Computed values

Compound; Symmetry; Theory; Result
ordered Sr₀.₅Ca₃.₅Mn₃TiO₁₂; Amm2; r2SCAN+U; "absolute value of the nuclear quadrupole coupling constant of titanium 19.2 MHz; maximum titanium nuclear quadrupole resonance (NQR) frequency 4.11 MHz"
C11H12ClN; P21; r2SCAN+rVV10; "absolute value of the nuclear quadrupole coupling constant of chlorine 7.95 MHz; maximum chlorine nuclear quadrupole resonance (NQR) frequency 3.99 MHz"
TiV₂Se₆; C2/m; r2SCAN+rVV10; "absolute value of the nuclear quadrupole coupling constant of vanadium 4.57 MHz; maximum vanadium nuclear quadrupole resonance (NQR) frequency 0.972 MHz"
CsCa2Br5; Immm; r2SCAN+rVV10; "absolute value of the nuclear quadrupole coupling constant of calcium 0.509 MHz; maximum calcium nuclear quadrupole resonance (NQR) frequency 0.108 MHz"
ordered Cs₂KSb₀.₅As₀.₅; P6̄m2; r2SCAN+rVV10; "absolute value of the nuclear quadrupole coupling constant of arsenic 8.18 MHz; maximum arsenic nuclear quadrupole resonance (NQR) frequency 4.09 MHz"
SrPdZnGa; R3m; r²SCAN; "absolute value of the nuclear quadrupole coupling constant of palladium 190 MHz; maximum palladium nuclear quadrupole resonance (NQR) frequency 56.9 MHz; electric field gradient Vzz at Zn 10.6 ×10²¹ V/m²; asymmetry parameter η of the Zn EFG tensor 0.00; absolute value of the nuclear quadrupole coupling constant of zinc 31.4 MHz; maximum zinc nuclear quadrupole resonance (NQR) frequency 9.42 MHz"
NaLiYCl₅; C2/c; r2SCAN+rVV10; "absolute value of the nuclear quadrupole coupling constant of lithium 0.026 MHz; maximum lithium nuclear quadrupole resonance (NQR) frequency 0.013 MHz; electric field gradient Vzz at Y -3.49 ×10²¹ V/m²; asymmetry parameter η of the Y EFG tensor 0.94"
Sc8Ge3Se4S; R-3m; r²SCAN; "absolute value of the nuclear quadrupole coupling constant of sulfur 1.01 MHz; maximum sulfur nuclear quadrupole resonance (NQR) frequency 0.505 MHz"